{"compound": "tetragonal CsRbInGaO4", "space_group": "I-4, #82", "system": "pressure: 6 GPa", "method": "PBEsol", "remark": "without LO-TO splitting", "highest phonon wavenumber at q = 0 (without LO–TO splitting) [1/cm]": 737}
{"compound": "orthorhombic platinum monoboride", "space_group": "Cmcm, #63", "method": "HISS", "lowest zone-centre optic mode frequency (negative when imaginary) [1/cm]": 57.55}
{"compound": "Al2STe2", "space_group": "Imm2", "method": "LMBJ", "average electron effective mass [m_0]": 0.39}
{"compound": "tetragonal rhenium nitride tetrachloride", "space_group": "I4, #79", "system": "pressure: 6 GPa", "method": "HSE06", "theoretical min. direct gap [eV]": 1.845}